Within r²SCAN, P diffusion along the Σ3 (112)[1-10] symmetric tilt grain boundary in fcc Ir (remark: this method missed its lab check) is found to have a diffusion barrier of the P_IrV_Ir pair along [1-10] of 1.44 eV, a diffusion barrier of the P_IrV_Ir pair along [11-1] of 1.66 eV, a phosphorus interstitial or interstitialcy migration barrier in the [1-10] direction of 1.16 eV and a phosphorus interstitial or interstitialcy migration barrier in the [11-1] direction of 3.44 eV.

gaseous Si(OH)3(OEt) (name: ethoxytrihydroxysilane) was studied in binary-encounter-Bethe (BEB) theory on Hartree-Fock orbitals with an ωB97M-V threshold (remark: this method missed its lab check), where its peak total electron-impact ionisation cross-section equals 13.9 Å².

Within r²SCAN + T-matrix and Boltzmann transport, Nb on Ge's site in diamond-cubic Ge (space group Fd-3m) (neutral, 1 unpaired electron, Nb relaxed off the site, like an interstitial beside a vacancy, 1e20 defects/cm³) (remark: this method missed its lab check; leaves out scattering by the defect's spin or reorientation; rough, as its electronic state depends on the k-points) is found to have a phononic thermal conductivity kph at 200 K of 37.0 W m-1 K-1, a phononic thermal conductivity kph at 400 K of 22.0 W m-1 K-1 and a phononic thermal conductivity kph at 600 K of 16.1 W m-1 K-1.

one Cl atom on free-standing monolayer 1H-WSe2 with two Se vacancies, one in each face and as close as they can be (where it lands) was studied in r²SCAN+rVV10, where its highest harmonic vibrational frequency of the guest (sheet fixed) equals 283 cm^-1, its wavenumber of the guest's 2nd highest vibration in the harmonic approximation (sheet immobilised) equals 275 cm^-1 and its harmonic vib. freq. of the guest (3rd highest, fixed host) equals 274 cm^-1.

A Ca-on-In substitution (CaIn) in c-In2O3 (1 × 10²⁰ cm⁻³ defects in the +1 charge state on C2 indium sites, excluding phonon scattering by free carriers) was studied in r²SCAN + T-matrix and Boltzmann transport (remark: this method missed its lab check on dopants that give free carriers), where its average phonon-defect scattering rate at 0.5 THz due to the mass difference only equals 0.0065 ns⁻¹, its average phonon-defect scattering rate at 1 THz due to the mass difference only equals 0.098 ns⁻¹, its average phonon-defect scattering rate at 1.5 THz due to the mass difference only equals 0.48 ns⁻¹, its average phonon-defect scattering rate at 2 THz due to the mass difference only equals 1.5 ns⁻¹, its average phonon-defect scattering rate at 3 THz due to the mass difference only equals 7.4 ns⁻¹ and its average phonon-defect scattering rate at 4 THz due to the mass difference only equals 28 ns⁻¹.

an O vacancy near the interface of Hf0.5Zr0.5O2/SiO2 on the Si(001) substrate (0.6 Å into the amorphous SiO2 from interface 2, the first interface of SiO2 with Hf0.5Zr0.5O2, at a site bonded to 2 Si) was studied in HISS (remark: one site in one model; a metastable level in HSE06; the carrier is trapped on other atoms nearby; not converged with the cell's size; the same calculation in HSE06 missed its lab check), where its thermodynamic transition level ε(+2/+1) relative to the Si valence band maximum equals 1.18 eV.

One impact of a neutral 50 eV Ar atom on reconstructed β-Si3N4(0001) without any termination (normal incidence, impact line 0.67 Å from a N atom 0.5 Å below the top and 1.64 Å from a Si atom 0.9 Å below the top, slab at 0 K) was studied in r²SCAN molecular dynamics (remark: not checked against measurements; one trajectory, not a mean), where its reflected Ar kinetic energy equals 5.46 eV, its E_out/Ein for reflected Ar equals 10.9 %, its angle of emergence of the backscattered Ar from the normal equals 6 degrees and its total scattering angle of reflected Ar with respect to the incident beam direction equals 174 degrees.

Within PBEsol on r²SCAN geometries, a recoiling Mo atom in MoS2 (2H polytype, bonded to 6 S, 150-atom cell at 0 K, at r2SCAN+rVV10's lattice, kicked along [-1 0.52 0.48 0.11], 36° from pointing at a bonded neighbour, on a line that passes 0.9 Å from the Mo atom 3.0 Å ahead, one trajectory after a recoil of 32.6 eV) (remark: not checked against measurements; run without spin, though a magnetic state lies lower) is found to have a stored defect energy after relaxation of 8.39 eV.

the reaction NH3* → NH2* + H* on Ru/Si-terminated CsCl-type RuSi(110) precovered with 6.2 N per nm² (in-plane cell area 0.97 nm²) was studied in harmonic transition-state theory on RPBE//rev-vdW-DF2 (remark: the surface itself rearranges; any barrier to entering the layer is left out), where its base-10 logarithm of the reaction probability per incident gas molecule at 300 °C, if not blocked by the layer equals -8.0.

Within RPBE on rescaled r²SCAN geometries, one additional F atom incorporated in an amorphous W2C matrix (mean of the supercells, without zero-point correction) (remark: not checked against measurements; the glass itself settled at a site, which makes this unsure; a most stable site has a host atom moved to another place, and a lower one may have been missed; the search's rougher settings may have chosen the wrong site or path; the chain of hops may not join up in DFT; an unconverged hop may be higher; for H in metallic glasses such barriers are mostly above the measured ones; a learned potential made the glass) is found to have an activation barrier for diffusion of 2.69 eV.

Within DD-PBE0 on HSE06 geometries, the vacancy–P complex (VSi–PSi) in 3C-SiC (space group F-43m) (3C polytype, charge -1, spin 1, about Cs symmetry, nucleus: Si with 4 C at 1.82 to 1.91 Å, 1.82 Å from the atom with the most spin, mean of 2 alike) is found to have a N↑ − N↓ in the atom's Voronoi cell of 0.004 electrons.

Cleavage on the (10-14) plane of Al2O3 (space group R-3c) (corundum-type structure, a cut that shares one atomic plane's atoms between the two sides, with O outermost on both sides) was studied in r²SCAN (remark: this cut was chosen for its relaxed work, and a flat one may break fewer bonds), where its tensile stress across the cleavage plane when rigidly opened by 0.15 Å equals 28.7 GPa, its tensile stress across the cleavage plane when rigidly opened by 0.3 Å equals 42.0 GPa, its tensile stress across the cleavage plane when rigidly opened by 0.45 Å equals 46.2 GPa, its tensile stress across the cleavage plane when rigidly opened by 0.49 Å equals 46.4 GPa, its tensile stress across the cleavage plane when rigidly opened by 0.6 Å equals 45.4 GPa and its tensile stress across the cleavage plane when rigidly opened by 0.8 Å equals 40.7 GPa.

A Mg-on-Si substitution (MgSi) in Si2CN4 (space group Aea2) was studied in HSE (remark: this charge state isn't settled), where its distance of the Mg atom from the lattice site, charge 0 equals 0.38 Å.

Within GGA-PBEsol, Cl solute at the Σ9 (221)[1-10] STGB in bcc W (solute coverage 1.11 atoms/nm²) (remark: the same calculation in r2SCAN missed its lab check) is found to have an E_seg at the most stable site (reference: most stable site in bulk W, negative = bound) of -3.09 eV.

Within HSE06 on r²SCAN geometries, an O atom (bonded to 3 In and 1 Zn at 1.97 to 2.17 Å) in a-In–Ga–Zn–O with cation ratio In:Ga:Zn = 3:2:1 (defect-free quenched configuration #8) (remark: such values missed their lab check; a learned potential made the glass; the sign means little, as η is near 1) is found to have a ¹⁷O C_Q of 2.99 MHz.

Within rev-vdW-DF2, an ordered monolayer of the amine C8H19N (R-NH2 → RNH2*, R = octyl) on bare (100) surface of TiC (4.29 × 10¹⁴ molecules/cm², 2 per cell) (remark: this kind of calculation missed its lab check) is found to have a monolayer thickness (top atom of the uncoated surface to top atom of the molecules, excluding H) of 9.7 Å.